First-principles data

Compound	Space group	lab value	Method	Formation energy [eV/atom]
B2RhTa	#62	-	DFT (r2SCAN)	-0.56
GeLiNd	#189	-	DFT (r2SCAN)	-0.78
RhSb2Y	#129	-	DFT (r2SCAN)	-0.86
K2AcBiTe4	P2/m	-	r2SCAN+rVV10	-1.23
Al2KO6V	#15	-	DFT (r2SCAN)	-2.87
Ni4Zn3Ge	I4/mmm	-	DFT (r2SCAN)	-0.24
Al2CoTi8	#71	-	DFT (r2SCAN)	-0.20
LuSeAt	Pmmn	-	r2SCAN+rVV10	-1.72
CeS5U2	#33	-	DFT (r2SCAN)	-2.08
F2HTl	#140	-	DFT (r2SCAN)	-1.83
C4H8MnN2O6	#15	-	r2SCAN+U+rVV10	-0.86
SSn3Ti5	#193	-	DFT (r2SCAN)	-0.70
Na2ErYTe4	P2/m	-	r2SCAN+rVV10	-1.56
K2P3	Fddd	-	r2SCAN+rVV10	-0.56
CaYIrPd	F-43m	-	DFT (r2SCAN)	-0.71
AsHSrZn	#156	-	DFT (r2SCAN)	-0.85
β-FNa2O3P	-	-	DFT (r2SCAN)	-2.55
NbO12Y6	#148	-	DFT (r2SCAN)	-3.62
GaNi3Sc2	#194	-	DFT (r2SCAN)	-0.60
AuIr4Nb5	#123	-	DFT (r2SCAN)	-0.51
Li3Bi2NpSe6	C2/m	-	DFT (r2SCAN)	-1.13
BrCuIO2Pb2	#8	-	r2SCAN+rVV10	-0.97
AlIrRhSc	#216	-	DFT (r2SCAN)	-1.13
RuSbY4	#15	-	DFT (r2SCAN)	-0.63
CaCe3Rb4S8	#166	-	r2SCAN+rVV10	-2.07
CrFeMnO4	#91	-	r2SCAN+U	-2.08
Br7Ca2CsLi2	#139	-	r2SCAN+rVV10	-2.08
S2Zr	#87	S2Zr (hexagonal, P-3m1): formation enthalpy = -577.4 kJ/mol (298 K)	r2SCAN+rVV10	-1.73
Cl8HgMn4	#12	-	r2SCAN+U	-1.49
Ga2I6InY	#146	-	r2SCAN+rVV10	-0.82
AuSb5Ti10	#97	-	DFT (r2SCAN)	-0.57
MnFe(PO4)2	P21/m	-	r2SCAN+U	-2.26